We ran DFT-r2SCAN on the (110) surface of Ti-V-Fe-Co compound TiVFeCo (F-43m, #216) (8.2 Å film) (remark: doubtful) and found that its density of states within about 0.2 eV of the Fermi energy is 0.609 states/eV per atom, its near-E_F spin polarization is 1.72 % and its largest single-site spin moment (m_max) is 2.096 Bohr magnetons.
When the (110) surface of Nb-Cr compound NbCr (Pm-3m, #221) (8.7 Å film) is calculated with DFT (LDA) (remark: doubtful: it includes the strain energy of another functional's geometry), the γ_surf is 3.02 J m-2.
We ran DFT-PBEsol on Cd2HgZn2S5 (cadmium mercury zinc sulfide) (Cm, #8) (remark: without LO-TO splitting) and found that its highest-frequency Γ mode without LO–TO splitting is 317 cm⁻¹.
We ran DFT-r2SCAN on Ti2Au2AlIn (Amm2) and found that its VRH shear modulus G is 53.02 GPa, its E_Hill is 140.6 GPa, its energy of mixing ΔE_mix (reference states: TiAuAl and TiAuIn, both in space group P63/mmc) is 25.15 meV atom⁻¹, its Voigt-Reuss-Hill Poisson ratio ν_VRH is 0.326, its longitudinal acoustic velocity (polycrystalline average) is 4.517 km s⁻¹ and its v_t (polycrystal) is 2.295 km s⁻¹.
When substitutional Bi on the Sb site (Bi(Sb)) in Pt7MgSb2P2 (C2/m, #12) (1 in 8) is calculated with DFT-r2SCAN, the substitution energy E_sub is 0.29 eV.
We ran r²SCAN+SOC on Ga2In2PSb3 (R-3m, #166) and found that its density of states within about 0.4 eV of the Fermi energy is 0.459 states/eV per atom.
When neutral Ti on the Hf site (Ti(Hf)) in HfTiN2 (hafnium titanium nitride) (P63/mmc, #194) (32-atom cell, from the pure elements) is calculated with DFT-PBEsol, the formation energy E_f is 0.09 eV.
When Lu2CaPo4 (P2/m, #10) is calculated with DFT-HSE06, the computed largest energy gap near the Fermi level is 1.089 eV and the computed gap between the highest occupied and lowest unoccupied levels is 1.089 eV.
When the lutetium orthotantalate(001) surface (C2/m, #12) (13.4 Å film) is calculated with HSEsol+SOC, the computed band gap is 4.98 eV.
We ran DFT-HSE06 on substitutional Ag on the Pd site (Ag(Pd)) in Sc-Pd compound Sc2Pd (Fd-3m, #227) (1 in 8) (remark: doubtful) and found that its total spin moment m_s of the cell is 0.493 Bohr magnetons and its largest single-site spin moment (m_max) is 0.026 Bohr magnetons.
When the (10-10) surface of kotulskite (palladium monotelluride) (10.8 Å film) is calculated with DFT-PBEsol, the density of states within about 0.2 eV of the Fermi energy is 0.485 states/eV per atom.
We ran DFT-PBEsol on the Pt-Pd-In compound Pt2Pd4In (C2/m, #12) and found that its V/N is 15.2 Å^3/atom.